First-principles data

rSCAN run on hexagonal AlCu₃ (space group P6₃/mmc) (remark: doubtful: it includes the strain energy of another functional's geometry) finished: structural energy difference relative to the Fm-3m form = -15.45 meV per atom
DFT (LDA) run on Ba2AuP (space group R3m) (remark: doubtful: it includes the strain energy of another functional's geometry) finished: structural energy difference relative to the Fm-3m form = 93.42 meV per atom
DFT-HSE06 run on hexagonal Al₂Pd (space group P-62m) (remark: doubtful: it includes the strain energy of another functional's geometry) finished: structural energy difference relative to the Fm-3m form = 16.19 meV per atom
DFT (LDA) run on orthorhombic AlZnY₂ (space group Amm2) (remark: doubtful: it includes the strain energy of another functional's geometry) finished: structural energy difference relative to the Fm-3m form = 48.93 meV per atom
DFT (LDA) run on tetragonal AlPd₂Hf (space group I4/mmm) (remark: doubtful: it includes the strain energy of another functional's geometry) finished: structural energy difference relative to the Fm-3m form = 0.11 meV per atom
EAM (force field) run on cubic AgAuMg₂ (space group Fm-3m), I4/mmm before relaxation finished: structural energy difference relative to the Fm-3m form = 0.00 meV per atom
DFT-PBEsol run on trigonal Cs₂HfBr₆ (cesium hafnium bromide) (space group P-3m1) finished: structural energy difference relative to the Fm-3m form = 18.38 meV per atom
MS2 run on Sr2AuP (space group R3m) (remark: doubtful: it includes the strain energy of another functional's geometry) finished: structural energy difference relative to the Fm-3m form = 55.13 meV per atom
rigid-ion Morse (force field) run on anticotunnite lithium oxide finished: structural energy difference relative to the Fm-3m form = 59.79 meV per atom
DFT-HSE06 run on tetragonal AuBa₂Sb (space group P4/mmm) (remark: doubtful: it includes the strain energy of another functional's geometry) finished: structural energy difference relative to the Fm-3m form = 100.2 meV per atom
PET-OMat-S+D3(BJ) (machine-learned potential) run on cubic LuSr₂PO₆ (space group Fm-3m), R-3 before relaxation finished: structural energy difference relative to the Fm-3m form = 0.75 meV per atom
PBE0 run on rhombohedral Rb₂O (rubidium oxide) (space group R-3m) (remark: doubtful: it includes the strain energy of another functional's geometry) finished: structural energy difference relative to the Fm-3m form = 20.62 meV per atom
DFT-HSE06 run on hexagonal Au₂ScMg (space group P6₃/mmc) (remark: doubtful: it includes the strain energy of another functional's geometry) finished: structural energy difference relative to the Fm-3m form = 34.83 meV per atom
PBEsol0 run on rhombohedral AuSr₂As (space group R3m) (remark: doubtful: it includes the strain energy of another functional's geometry) finished: structural energy difference relative to the Fm-3m form = 100.4 meV per atom
PBEsol+SOC run on Ba2AuAs (space group R-3m) (remark: doubtful: it includes the strain energy of another functional's geometry) finished: structural energy difference relative to the Fm-3m form = 97.11 meV per atom
WC run on hexagonal InNi₂Mg (space group P6₃/mmc) (remark: doubtful: it includes the strain energy of another functional's geometry) finished: structural energy difference relative to the Fm-3m form = 27.07 meV per atom
PET-OMAD-S (machine-learned potential) run on hexagonal HfGe (space group P6₃/mmc), wurtzite starting geometry finished: structural energy difference relative to the Fm-3m form = 475.1 meV per atom
revTPSS run on hexagonal Mg₂Ge (magnesium germanide) (space group P-62m) (remark: doubtful: it includes the strain energy of another functional's geometry) finished: structural energy difference relative to the Fm-3m form = 26.59 meV per atom